crystal  symmetry  system  method  remark  result
gas-phase reaction SnMe4 → SnMe3 + Me  -  -  a collision-limit estimate on r2SCAN-D4//PBE0-D3(BJ)  not checked against measurements  log₁₀ of the upper-bound high-pressure-limit rate coefficient in s⁻¹ at 200 °C -10.6; log₁₀ of the upper-bound high-pressure-limit rate coefficient in s⁻¹ at 300 °C -5.5; log₁₀ of the upper-bound high-pressure-limit rate coefficient in s⁻¹ at 400 °C -1.9
gaseous MoHI3  -  -  ωB97X-D3(BJ)  -  magnitude of the dipole moment 0.47 D
α-quartz SiO$_{2}$  #154  C–Sn defect pair ($\mathrm{C_{O}}$–$\mathrm{Sn_{Si}}$), charge +1, spin 1/2, about C1 symmetry, nucleus: Si with 4 O at 1.60 to 1.68 Å, 2.87 Å from the atom with the most spin  DD-PBE0 on HSE06 geometries  this charge is never the stable one; the isotropic part lacks core polarization  ²⁹Si isotropic hyperfine coupling constant -15.1 MHz; ²⁹Si anisotropic HFCC A$_{aniso}$ (A∥ = A$_{iso}$ + 2A_aniso) -2.06 MHz
gas-phase dissociative electron attachment e⁻ + SiCl2(NMe2)2 → SiCl2(NMe2) + NMe2⁻  -  -  ωB97M-V//ωB97X-D3(BJ)  not checked against measurements  thermodynamic threshold energy at 0 K 3.77 eV